formula; symmetry; system; experiment; functional; remark; ionization energy [eV]
(110)-oriented Cd₂OSe surface; I-42d; 7.9 Å thin film; -; vdW-DF3-opt2; -; 5.72
YVO3; Pnma; (100) surface, 11.2 Å film; -; r2SCAN; -; 3.62
Ga₄In₂Te₅Se; Cm; atomically thin sheet, 2-layer; -; HSE06+D3(BJ); doubtful; 5.35
thallium tantalum fluoride TlTaF₆; R-3m; (11-20) face, 11.6 Å thin film; -; MS1; -; 8.92
Ba2NiF6; P-3m1; (10-10) surface, 9.9 Å film; -; LDA+U; -; 4.98
lithium gallium lead oxide LiGaPb₂O₆; P-31m; (10-10) face, 9.3 Å thin film; -; PBEsol; -; 6.36
(11-20)-oriented SnGe₄S₃Te₂ surface; R3m; 6.0 Å thin film; -; HSE06; -; 4.84
(100)-oriented rutile-type SiO₂ surface; -; 4.2 Å thin film; SiO2 (amorphous): ionisation energy = 9.4 eV; PBEsol; -; 8.90